| compound | space group | case | functional | remark | result |
|---|---|---|---|---|---|
| Fe-Co-Pd-Ni compound Fe4Co2PdNi | P4mm, no. 99 | - | DFT-PBEsol | - | unit-cell parameter a 2.671 Å; cell length c 12.92 Å |
| ordered Cd0.6Zn0.4S | R3m, no. 160 | P on the S site (site 5 of 5), 5% P-doped | DFT-PBEsol | - | unit-cell parameter a 3.973 Å; cell length c 49.17 Å; mean dopant–neighbour distance over the 4 closest atoms 2.372 Å; relative change in volume per atom -0.091 % |
| TaSrNO2 | P4mm, no. 99 | P on the N site, 1 out of 6 | DFT-r2SCAN | - | unit-cell parameter a 3.945 Å; cell length c 4.597 Å; avg. dopant–NN distance 2.301 Å; relative change in volume per atom 6.126 % |
| wurtzite-stannite ZnCu2GeS4 | - | Co on the Cu site, 12.5% Co-doped | DFT-HSE06 | - | unit-cell parameter a 7.453 Å; lattice parameter b 6.555 Å; cell length c 6.206 Å; mean dopant–neighbour distance over the 4 closest atoms 2.320 Å; relative change in volume per atom 0.093 % |
| Cs2Mn3Se4 (cesium manganese selenide) | Ibam, no. 72 | Bi on the Mn site (site 1 of 2), 1 out of 12 | DFT-r2SCAN | not the ground state | unit-cell parameter a 6.323 Å; lattice parameter b 12.47 Å; cell length c 14.54 Å; mean dopant–neighbour distance over the 4 closest atoms 2.898 Å; relative change in volume per atom 2.568 % |
| Ba2Bi | I4/mmm | Sn substituting for Bi, 10% Sn | DFT-r2SCAN | - | unit-cell parameter a 5.331 Å; cell length c 19.20 Å; mean dopant–neighbour distance over the 9 closest atoms 3.702 Å; relative change in volume per atom 0.302 % |
| zircon VScO4 | - | Ti on the vanadium site, 1 out of 8 | DFT-r2SCAN | - | unit-cell parameter a 6.785 Å; cell length c 6.159 Å; mean dopant–neighbour distance over the 4 closest atoms 1.802 Å; relative change in volume per atom 0.840 % |
| KVCl6 (potassium vanadium chloride) | F-43m, no. 216 | - | DFT-HSE06 | - | unit-cell parameter a 9.907 Å; density 2.068 g/cm³; average nearest-neighbor distance ⟨d_NN⟩ 2.405 Å; minimum atomic pair distance r_min 2.247 Å |
| GaTi4SiC2 | P-6m2, no. 187 | Cd on the Ga site, 1 out of 4 | DFT-r2SCAN | - | unit-cell parameter a 3.068 Å; cell length c 13.19 Å; mean dopant–neighbour distance over the 12 closest atoms 2.977 Å; relative change in volume per atom 1.361 % |
| Mg-Ir-Zn compound MgIrZn | - | (110) film, roughly 9 angstroms thick | DFT-PBEsol | - | unit-cell parameter a 4.436 Å; lattice parameter b 8.973 Å; average nearest-neighbor distance ⟨d_NN⟩ 2.550 Å; thickness excluding van der Waals radii 7.246 Å |
| UCrO4 (uranium chromium oxide) | P2_1/c, no. 14 | - | DFT-PBEsol | - | unit-cell parameter a 5.597 Å; lattice parameter b 4.893 Å; cell length c 5.762 Å; density 8.054 g/cm³; average nearest-neighbor distance ⟨d_NN⟩ 1.989 Å; conventional unit cell angle β 112.3 degrees |
| Co-Pt compound Co2Pt7 | Fmmm, no. 69 | Ir on the Co site, 1 out of 6 | DFT-r2SCAN | - | unit-cell parameter a 3.869 Å; lattice parameter b 11.65 Å; cell length c 11.69 Å; mean dopant–neighbour distance over the 12 closest atoms 2.725 Å; relative change in volume per atom 0.820 % |
| SbNS | P2_1/c, no. 14 | - | rev-vdW-DF2 | - | unit-cell parameter a 8.606 Å; lattice parameter b 4.766 Å; cell length c 8.763 Å; density 3.141 g/cm³; average nearest-neighbor distance ⟨d_NN⟩ 2.009 Å; conventional unit cell angle β 99.06 degrees |
| HgZn5Te6 | R3 | - | DFT-r2SCAN | - | unit-cell parameter a 7.558 Å; cell length c 21.55 Å |
| fergusonite NbLuO4 | C2/c, no. 15 | Pb on the Lu site, 1 out of 4 | DFT-r2SCAN | - | unit-cell parameter a 7.027 Å; lattice parameter b 10.96 Å; cell length c 5.068 Å; mean dopant–neighbour distance over the 8 closest atoms 2.410 Å; relative change in volume per atom 2.376 % |
| Cd3MgSe2Te2 | Cmm2, no. 35 | Al on the Cd site (site 1 of 2), 1 out of 12 | DFT-r2SCAN | - | unit-cell parameter a 8.919 Å; lattice parameter b 8.954 Å; cell length c 6.283 Å; mean dopant–neighbour distance over the 4 closest atoms 2.550 Å; relative change in volume per atom -0.126 % |
| ZnCu2GeTe4 | I-4, no. 82 | Na on the Zn site, 1 out of 4 | DFT-r2SCAN | - | unit-cell parameter a 6.025 Å; cell length c 12.20 Å; mean dopant–neighbour distance over the 4 closest atoms 2.864 Å; relative change in volume per atom 1.742 % |
| ordered AlAs0.875Sb0.125 | Cm, no. 8 | Ge on the Al site (site 5 of 8), 1 out of 16 | DFT-r2SCAN | - | unit-cell parameter a 13.48 Å; lattice parameter b 4.078 Å; cell length c 14.08 Å; mean dopant–neighbour distance over the 4 closest atoms 2.558 Å; relative change in volume per atom 0.731 % |
| FeVO4 | Imma | Cl substituting for O (next to 1 V), 1 in 16 | DFT-r2SCAN | - | unit-cell parameter a 6.040 Å; lattice parameter b 6.127 Å; cell length c 7.011 Å; avg. dopant–NN distance 2.314 Å; relative change in volume per atom 4.769 % |
| Pb7S2Se2Te3 | P-1, no. 2 | In on the Pb site (next to 2 S and 4 Se), 1 out of 14 | DFT-r2SCAN | - | unit-cell parameter a 4.399 Å; lattice parameter b 9.958 Å; cell length c 10.80 Å; mean dopant–neighbour distance over the 6 closest atoms 2.971 Å; relative change in volume per atom -1.000 % |
| LaRuCoB2 | I-4m2 | - | DFT-r2SCAN | - | unit-cell parameter a 3.791 Å; cell length c 10.15 Å |
| CsMg2Zn2As3 (cesium magnesium zinc arsenide) | Pmmm, no. 47 | - | DFT-r2SCAN | - | unit-cell parameter a 4.213 Å; lattice parameter b 4.411 Å; cell length c 10.79 Å |
| TiNb2Ge6 | C222 | - | DFT-r2SCAN | - | unit-cell parameter a 4.952 Å; lattice parameter b 8.602 Å; cell length c 6.771 Å |
| LiLa2FeO6 (lithium lanthanum iron oxide) | R-3, no. 148 | Bi on the Li site, 1 out of 4 | DFT-r2SCAN | not the ground state | unit-cell parameter a 5.611 Å; cell length c 13.35 Å; mean dopant–neighbour distance over the 6 closest atoms 2.067 Å; relative change in volume per atom 8.218 % |
| bixbyite In2O3 | Ia-3, no. 206 | Be on the In site (site 2 of 2), 1 out of 16 | DFT-r2SCAN | - | unit-cell parameter a 10.11 Å; mean dopant–neighbour distance over the 6 closest atoms 2.296 Å; relative change in volume per atom -1.310 % |
| Mo2SSe2Te | - | Cl on the S site in a sheet, 1 out of 6 | DFT-r2SCAN | - | unit-cell parameter a 3.357 Å; lattice parameter b 5.798 Å; thickness excluding van der Waals radii 3.575 Å; mean dopant–neighbour distance over the 3 closest atoms 2.485 Å; relative change in area per atom 1.040 % |
| Ti-Ir-In compound Ti3Ir4In | P4/mmm, no. 123 | Pb on the In site, 1 out of 4 | DFT-r2SCAN | - | unit-cell parameter a 4.143 Å; cell length c 7.186 Å; mean dopant–neighbour distance over the 12 closest atoms 2.865 Å; relative change in volume per atom 0.669 % |
| C54-TiSi2 | - | Pb on the Ti site, 1 out of 12 | DFT-r2SCAN | - | unit-cell parameter a 4.788 Å; lattice parameter b 8.366 Å; cell length c 8.676 Å; mean dopant–neighbour distance over the 10 closest atoms 2.919 Å; relative change in volume per atom 3.777 % |
| K2AlH5 | P4/mmm | Si substituting for Al, 1 in 4 | DFT-r2SCAN | - | unit-cell parameter a 5.850 Å; cell length c 3.638 Å; mean dopant–neighbour distance over the 6 closest atoms 1.627 Å; relative change in volume per atom 1.056 % |
| La3ScO6 | Amm2 | Cl substituting for O (next to 2 Sc), 1 in 18 | DFT-HSE06 | - | unit-cell parameter a 4.023 Å; lattice parameter b 9.447 Å; cell length c 8.502 Å; mean dopant–neighbour distance over the 2 closest atoms 2.391 Å; relative change in volume per atom 3.516 % |
| Ba-Ag-Ga compound BaAgGa3 | I4mm, no. 107 | - | DFT-r2SCAN | - | unit-cell parameter a 4.537 Å; cell length c 11.18 Å |
| TiMo2Se2Te4 | P3m1 | Bi substituting for Te (site 2 of 4), 1 in 16 | r²SCAN+rVV10 | - | unit-cell parameter a 3.514 Å; cell length c 21.24 Å; mean dopant–neighbour distance over the 3 closest atoms 2.886 Å; relative change in volume per atom -0.119 % |